According to transition-state theory on r2SCAN+rVV10, a single Cu adatom at a close-packed step, with Ag in every second site of its edge, of Cu(100) (remark: this method missed its lab check on barriers; the adatom is metastable, as it's lower once it enters or rearranges the surface; the added element's arrangement is assumed; the prefactor is assumed, and may be tenfold off) has a frequency per pathway of exchange descent at the step edge at 25 °C of 9.5e+07 s⁻¹, a frequency per pathway of exchange descent at the step edge at 100 °C of 7.9e+08 s⁻¹, a frequency per pathway of exchange descent at the step edge at 250 °C of 8.9e+09 s⁻¹ and a frequency per pathway of exchange descent at the step edge at 400 °C of 3.4e+10 s⁻¹. At the transition-state theory on r2SCAN+rVV10 with RPBE's prefactor level, a single Mo adatom at a close-packed step of fcc Co(100) (remark: this method missed its lab check on barriers; the adatom is metastable, as it's lower once it enters or rearranges the surface; the prefactor is assumed, and may be tenfold off) shows a frequency per pathway of exchange descent at the step edge at 25 °C of 340000 s⁻¹, a frequency per pathway of exchange descent at the step edge at 100 °C of 8e+06 s⁻¹, a frequency per pathway of exchange descent at the step edge at 250 °C of 2.9e+08 s⁻¹ and a frequency per pathway of exchange descent at the step edge at 400 °C of 2.1e+09 s⁻¹. At the transition-state theory on r2SCAN+rVV10 with PBEsol's prefactor level, a single Rh adatom at an A step (with a square microfacet), with Ti in every second site of its edge, of Rh(111) (remark: this method missed its lab check on barriers; the slab's magnetism may be an artefact; the added element's arrangement is assumed; the prefactor is assumed, and may be tenfold off; only a scale, as the barrier is under 3 kT) shows a frequency per pathway of exchange descent at the step edge at 25 °C of 9.9e+11 s⁻¹, a frequency per pathway of exchange descent at the step edge at 100 °C of 1.2e+12 s⁻¹, a frequency per pathway of exchange descent at the step edge at 250 °C of 1.4e+12 s⁻¹ and a frequency per pathway of exchange descent at the step edge at 400 °C of 1.6e+12 s⁻¹. At the transition-state theory on PBEsol with r2SCAN+rVV10's prefactor level, one adsorbed Ir atom at an A-type step (square microfacet) of Ir(111) with an alternating Ir–Mg step edge (remark: the same calculation in r2SCAN+rVV10 missed its lab check on barriers; the adatom is metastable, as it's lower once it enters or rearranges the surface; the added element's arrangement is assumed; the prefactor is assumed, and may be tenfold off) shows a frequency per pathway of exchange descent at the step edge at 25 °C of 9.3e+07 s⁻¹, a frequency per pathway of exchange descent at the step edge at 100 °C of 7.3e+08 s⁻¹, a frequency per pathway of exchange descent at the step edge at 250 °C of 7.7e+09 s⁻¹ and a frequency per pathway of exchange descent at the step edge at 400 °C of 2.8e+10 s⁻¹. At the transition-state theory on PBEsol with r2SCAN+rVV10's prefactor level, a single Sb adatom at a close-packed step on the Mo(110) surface (remark: the same calculation in r2SCAN+rVV10 missed its lab check on barriers; the prefactor is assumed, and may be tenfold off) shows a frequency per pathway of exchange descent at the step edge at 25 °C of 2.5e-05 s⁻¹, a frequency per pathway of exchange descent at the step edge at 100 °C of 0.061 s⁻¹, a frequency per pathway of exchange descent at the step edge at 250 °C of 450 s⁻¹ and a frequency per pathway of exchange descent at the step edge at 400 °C of 63000 s⁻¹. According to transition-state theory on PBEsol with r2SCAN+rVV10's prefactor, a single W adatom at a close-packed step of Ag(100) (remark: the same calculation in r2SCAN+rVV10 missed its lab check on barriers; the adatom is metastable, as it's lower once it enters or rearranges the surface; the prefactor is assumed, and may be tenfold off) has a frequency per pathway of exchange descent at the step edge at 25 °C of 2e+07 s⁻¹, a frequency per pathway of exchange descent at the step edge at 100 °C of 2.1e+08 s⁻¹, a frequency per pathway of exchange descent at the step edge at 250 °C of 3e+09 s⁻¹ and a frequency per pathway of exchange descent at the step edge at 400 °C of 1.3e+10 s⁻¹. According to transition-state theory on PBEsol, a single Al adatom at an A step (with a square microfacet), with Mn in every second site of its edge, of Al(111) (remark: the same calculation in r2SCAN+rVV10 missed its lab check on barriers; the added element's arrangement is assumed; only a scale, as the barrier is under 3 kT) has a frequency per pathway of exchange descent at the step edge at 25 °C of 2.6e+12 s⁻¹, a frequency per pathway of exchange descent at the step edge at 100 °C of 2.6e+12 s⁻¹, a frequency per pathway of exchange descent at the step edge at 250 °C of 2.6e+12 s⁻¹ and a frequency per pathway of exchange descent at the step edge at 400 °C of 2.6e+12 s⁻¹. At the transition-state theory on r2SCAN+rVV10 with PBEsol's prefactor level, a single Ru adatom at an Zn-decorated B step of Ru(0001) (triangular microfacet, Zn in every third edge site) (remark: this method missed its lab check on barriers; the program warned about an electronic state; functionals disagree on its spin; the slab's magnetism may be an artefact; the added element's arrangement is assumed; the prefactor is assumed, and may be tenfold off) shows a frequency per pathway of exchange descent at the step edge at 25 °C of 1.9e+09 s⁻¹, a frequency per pathway of exchange descent at the step edge at 100 °C of 8.6e+09 s⁻¹, a frequency per pathway of exchange descent at the step edge at 250 °C of 4.8e+10 s⁻¹ and a frequency per pathway of exchange descent at the step edge at 400 °C of 1.2e+11 s⁻¹.